With GGA-PBEsol, we obtain for InAu2BaS4 (space group I222) a bulk elastic modulus of 45 GPa.
With GGA-PBEsol, we obtain for InRh3CaGe (space group P-6m2) a bulk elastic modulus of 130 GPa.
With GGA-PBEsol, we obtain for Ba2NCl (space group R-3m) a bulk elastic modulus of 46 GPa.
With PET-OMat-S (machine-learned potential), we obtain for Al3InP2Sb2 (space group R3m) a bulk elastic modulus of 56 GPa.
Calculations on GaHg2AgSe2S2 (space group Fmm2) with DFT-LDA yield a bulk elastic modulus of 66 GPa.
With GGA-PBEsol, we obtain for CrTiSi3C5 (space group P3m1) a bulk elastic modulus of 202 GPa.
Calculations on Sn5PbS6 (space group C2/m) with GGA-PBEsol yield a bulk elastic modulus of 60 GPa.
With PET-OMAD-S (machine-learned potential), we obtain for TiVRu2 (space group P4/mmm) a bulk elastic modulus of 230 GPa.
Calculations on Zn2CdRbKSe4 (space group Cm) with SevenNet-l3i5+D3(BJ) (machine-learned potential) yield a bulk elastic modulus of 30 GPa.
With PET-MAD-S 1.6 (machine-learned potential), we obtain for Ga2Pd2LaBa (space group P-3m1) a bulk elastic modulus of 62 GPa.
Calculations on Bi2Al5AsSe3 (space group Pmm2) with SevenNet-l3i5 (machine-learned potential) yield a bulk elastic modulus of 28 GPa.
Calculations on Ga2In2As2PSb (space group Cmm2) with PET-OMat-S (machine-learned potential) yield a bulk elastic modulus of 51 GPa.
Calculations on TaNb2Mo (space group Immm) with GGA-PBEsol yield a bulk elastic modulus of 212 GPa.
With HSE, we obtain for GeNb2GaSb2 (space group P-4m2) a bulk elastic modulus of 139 GPa.
Calculations on Al2Co (space group Fm-3m) with GGA-PBEsol yield a bulk elastic modulus of 125 GPa.
With SevenNet-0 (machine-learned potential), we obtain for CuNiRh (space group P4mm) a bulk elastic modulus of 177 GPa.
Calculations on MoWSiGe3 (space group Cm) with HSE yield a bulk elastic modulus of 203 GPa.
Calculations on CaLaAuZn (space group F-43m) with vdW-DF-cx yield a bulk elastic modulus of 59 GPa.
With HISS, we obtain for Co3HfB (space group Pm-3m) a bulk elastic modulus of 263 GPa.
Calculations on Pt10WMo (space group C2/m) with EAM (force field) yield a bulk elastic modulus of 237 GPa.
Calculations on Ge7Si3 (space group Imm2) with PET-MAD-S 1.6 (machine-learned potential) yield a bulk elastic modulus of 72 GPa.
Calculations on InCd2LiSe2S2 (space group Fmm2) with PET-OMat-S+D3(BJ) (machine-learned potential) yield a bulk elastic modulus of 44 GPa.
With GGA-PBEsol, we obtain for Ba2SrS3 (space group P-3m1) a bulk elastic modulus of 48 GPa.
Calculations on CuPdSc (space group Cmcm) with PET-OMat-S (machine-learned potential) yield a bulk elastic modulus of 111 GPa.
Calculations on GaLu2 (space group I4/mmm) with HSE yield a bulk elastic modulus of 60 GPa.
Calculations on BiCaLi (space group P6_3mc) with GGA-PBEsol yield a bulk elastic modulus of 26 GPa.
Calculations on CdHg2STe2 (space group Cm) with PET-MAD-S 1.6 (machine-learned potential) yield a bulk elastic modulus of 43 GPa.
Calculations on AlY3N (space group Pm-3m) with DFT-LDA yield a bulk elastic modulus of 101 GPa.
With PET-OMAD-S (machine-learned potential), we obtain for V2TiSiC4 (space group P3m1) a bulk elastic modulus of 194 GPa.
With GGA-PBEsol, we obtain for Al3PAsSb (space group P3m1) a bulk elastic modulus of 68 GPa.
Calculations on CaCuBN (space group P4/nmm) with GGA-PBEsol yield a bulk elastic modulus of 122 GPa.
With PET-MAD-S 1.6 (machine-learned potential), we obtain for InScO3 (space group R-3) a bulk elastic modulus of 183 GPa.